{"formula": "CdZn3S2Se2", "sg": "No. 156", "case": "pressurized to 2 GPa", "xc": "LDA+U", "calculated band gap [eV]": 0.55}
{"formula": "CdHgBr4", "sg": "P-4m2", "case": "+2% biaxial strain in the (001) plane, other dimensions held", "xc": "HSE", "calculated band gap [eV]": 2.66}